We ran hybrid DFT (HSE06) on LaAlSiO (P6₃mc, No. 186) (2.5 GPa) and found that its me* is 0.28 m0.

We ran DFT (r2SCAN) on BaZrPbO₅ (C2/c, No. 15) ((100) in-plane biaxial strain of +0.5%) and found that its me* is 0.40 m0.

We ran DFT-PBEsol on In₃Al₃As₄P₂ (Cm, No. 8) and found that its me* is 0.09 m0.

We ran DFT-PBEsol on ScGa₃Al₂N₆ (C222, No. 21) and found that its me* is 0.29 m0.